Calculated properties

[DFT-PBEsol] ScInAlN3 (space group P3m1), (11-20) surface, 9.4 Å film: mean nearest-neighbour distance = 2.057 angstrom, height difference between the highest and lowest nuclei in the film = 8.061 angstrom, smallest interatomic separation = 1.894 angstrom
[r2SCAN+rVV10] PtAs (space group P63/mmc), Ge-on-As substitution (Ge_As), dopant: Ge, 25%: DOS within ~0.4 eV of E_F = 0.421 states/eV per atom
[DFT-PBE] TaInO4 (space group Cmcm): heat of formation = -2.22 eV/atom
[DFT-r2SCAN] In4P3As (space group Cm), (010) surface plane, 10.5 Å slab: CBM depth below vacuum = 3.93 eV
[DFT-PBE] CsCl-type RuSi (space group Pm-3m), (110) surface, 12.5 Å film: mean nearest-neighbour distance = 2.496 angstrom, height difference between the highest and lowest nuclei in the film = 10.46 angstrom, smallest interatomic separation = 2.441 angstrom
[DFT (LDA)] Si3GeN4O2 (space group P1): cell volume per atom = 12.0 Å3/atom
[DFT-PBEsol] GeSi3O8 (space group C2): lattice constant a = 7.114 angstrom, b-axis lattice constant = 7.108 angstrom, lattice parameter c = 7.008 angstrom
[DFT-r2SCAN] SnGeCSi2 (space group Cm): DOS within ~0.4 eV of E_F = 0.235 states/eV per atom
[DFT-r2SCAN] Si2GeO6 (space group C222) (remark: doubtful: the cell and its end members may not have kept one structure): alloy formation enthalpy from the P6222 parent compounds SiO2 and GeO2 = 3.655 meV atom⁻¹
[DFT-PBE] Cd2TeSe (space group P-4m2): polycrystalline shear modulus in the Voigt-Reuss-Hill approximation = 13.81 GPa, E_Hill = 37.13 GPa, alloy formation enthalpy from the F-43m parent compounds CdTe and CdSe = 13.38 meV atom⁻¹, Poisson's ratio (Voigt–Reuss–Hill average) = 0.344, polycrystalline longitudinal sound velocity = 3.271 km/s, transverse elastic wave velocity in the polycrystal = 1.594 km/s
[DFT-PBE] HfO2 (space group Pca21), (100) surface plane, 10.5 Å slab: CBM depth below vacuum = 2.88 eV; vs expt.: HfO2 (phase not stated): electron affinity = 2.7 eV
[DFT-PBE] NaCl-type LiH, (110) surface plane, 14.2 Å slab: surface energy σ = 0.73 J m⁻²